First-principles data

KCuMnSe3 in P21/m / r2SCAN / electric field gradient V_zz at K: -1.19 ×10²¹ V/m² / EFG asymmetry parameter η at the K site: 0.78 / magnitude of e²qQ/h at the K site: 1.73 MHz / position of the highest-frequency peak in the potassium NQR spectrum: 0.950 MHz / electric field gradient V_zz at Cu: 2.03 ×10²¹ V/m² / EFG asymmetry parameter η at the Cu site: 0.75